β-ZrSi [Cmcm] | DFT-r2SCAN | incompressibility: 150 GPa
rhombohedral ordered Hg0.2Cd0.8S [R3m], Na_Cd center | the study of a defect (r2SCAN, against HSE06's band edges) | ΔEf of the defect at midgap under optimal growth conditions for its formation: 0.71 eV